Computed values

Q: What does HSE06 give for Ac4SeS3Br4 in I-42m (remark: doubtful: it includes the strain energy of another functional's geometry)?
A: The mixing enthalpy with respect to P4/nmm AcSBr and P4/nmm AcSeBr is 3.915 meV atom⁻¹.